{"compound": "MnRhS4", "space_group": "P2_1/c, No. 14", "method": "PET-OMat-S (machine-learned potential)", "ΔEf [eV per atom]": -0.53}
{"compound": "HfMgO3", "space_group": "R3c, No. 161", "method": "PBE", "ΔEf [eV per atom]": -3.22}
{"compound": "Al3GaTi2Zr2", "space_group": "P2/m, No. 10", "method": "PBE", "ΔEf [eV per atom]": -0.41}
{"compound": "Al3AsP2", "space_group": "Cmc2_1, No. 36", "method": "PBE", "ΔEf [eV per atom]": -0.58}
{"compound": "MgSiO3", "space_group": "C2/m, No. 12", "method": "WC", "remark": "doubtful: it includes the strain energy of another functional's geometry", "ΔEf [eV per atom]": -2.68, "lab value": "MgSiO3 (enstatite, Pbca): formation enthalpy = -1545 kJ/mol (298 K)"}
{"compound": "Cd2La3Ca3", "space_group": "R-3m, No. 166", "method": "PBEsol", "ΔEf [eV per atom]": -0.07}
{"compound": "MnP-type NiSi", "space_group": "Pnma", "method": "PBE", "ΔEf [eV per atom]": -0.50, "lab value": "formation enthalpy = -89.9 kJ/mol, or -0.466 eV/atom (298 K)"}
{"compound": "SnGe4CSi14", "space_group": "P1, No. 1", "method": "r2SCAN+SOC", "remark": "doubtful: it includes the strain energy of another functional's geometry", "ΔEf [eV per atom]": 0.10}
{"compound": "Cd3CaGe", "space_group": "P4/nmm, No. 129", "method": "PBEsol", "ΔEf [eV per atom]": -0.21}
{"compound": "AlGaSe3", "space_group": "Cc, No. 9", "method": "PBEsol", "ΔEf [eV per atom]": -0.68}
{"compound": "Ir6CrMnSi8", "space_group": "R3, No. 146", "method": "RPBE", "remark": "doubtful: it includes the strain energy of another functional's geometry", "ΔEf [eV per atom]": -0.45}
{"compound": "K2Na3CuSb2", "space_group": "R3m", "method": "SevenNet-0 (machine-learned potential)", "ΔEf [eV per atom]": -0.38}
{"compound": "K2Na2HCl3", "space_group": "I4/mmm, No. 139", "method": "PBEsol", "ΔEf [eV per atom]": -1.44}
{"compound": "popovite (Cu5As2O10)", "method": "r2SCAN", "remark": "doubtful", "ΔEf [eV per atom]": -0.99}
{"compound": "Sn3Ge2C3", "space_group": "Cmm2, No. 35", "method": "PBEsol", "ΔEf [eV per atom]": 0.67}
{"compound": "Co2FeTi", "space_group": "Fm-3m, No. 225", "method": "MACE-MPA-0 (machine-learned potential)", "ΔEf [eV per atom]": -0.22}